BaSrAu3 (space group Amm2) was studied in DFT-r2SCAN, where its formation energy equals -0.8 eV/atom.
Within DFT-HSE06, NiBi2Ba2Te2O12 (space group R-3, no. 148) is found to have a formation energy of -1.6 eV/atom.
Within r2SCAN+D3(BJ)-ATM, Na2K3I5 (space group Immm, no. 71) is found to have a formation energy of -1.8 eV/atom.
Within DFT-HSE06, Sr2TaNO3 (space group Cmcm) is found to have a formation energy of -2.6 eV/atom.
Within rev-vdW-DF2, RhNaS2 (space group P-3m1, no. 164) (remark: doubtful: it includes the strain energy of another functional's geometry) is found to have a formation energy of -0.9 eV/atom.
Within r2SCAN+SOC, InY3Mg2 (space group P-3m1, no. 164) is found to have a formation energy of -0.3 eV/atom.
Within DFT-PBEsol, Zn2CdMgS4 (space group P3m1, no. 156) is found to have a formation energy of -0.9 eV/atom.
In5S7 (space group C2/m) was studied in r2SCAN+SOC (remark: doubtful: it includes the strain energy of another functional's geometry), where its formation energy equals -0.7 eV/atom.